In3S5Tl (C2/m), (001) surface plane, terminated by half a plane of In, with S beneath, from the bulk band edges / r2SCAN / ionisation energy 5.92 eV